Computed values

Compound; Space group; Case; Method; Remark; Result
ScAlTa2O8; P2/m; neutral O vacancy (next to 1 Al and 2 Ta), 24-atom cell; evGW0@r2SCAN; -; "calculated max. energy gap near EF 2.051 eV; calculated HOMO-LUMO gap 1.745 eV"
TaWSe2Te2; P3m1; neutral selenium antisite on the tellurium site (site 4 of 4), 36 atoms/cell; r2SCAN+rVV10; -; "average outward movement of the atoms coordinating the defect site -0.065 Å; largest host-atom relaxation distance 0.065 Å"
Rh2Zn; I4/mmm; (001) slab, 10.9 Å thick layer; r²SCAN; -; calculated band-gap energy 0.0 eV
In2Ga2AsSb3; Amm2; neutral arsenic monovacancy, 32 atoms/cell; r²SCAN; -; "average outward movement of the atoms coordinating the defect site -0.012 Å; largest host-atom relaxation distance 0.609 Å"
Nb4Cu3; Cmmm; Pt substituting for Cu, 1 in 12; HSE06; -; substitution energy E_sub -1.8 eV
MgRh2PdB; P2/m; -; HSE12s; -; D(E) averaged from about 0.4 eV below to about 0.4 eV above EF 0.620 states/eV per atom
Sn3GeO8; Cm; neutral germanium self-interstitial, 36-site supercell, all Δμ = 0 relative to the elemental phases; OFR2; doubtful: it includes the strain energy of another functional's geometry; formation enthalpy 1.1 eV
La2Cr4Si3GeC2; I4mm; -; r²SCAN; doubtful: it includes the strain energy of another functional's geometry; enthalpy of formation -0.4 eV/atom